{"compound": "BaGe(IO3)6", "space_group": "R3, no. 146", "method": "r²SCAN", "mean Ba Bader volume [Å^3]": 25.1, "mean Ge Bader volume [Å^3]": 6.1, "mean I Bader volume [Å^3]": 15.8, "mean O Bader volume [Å^3]": 15.0}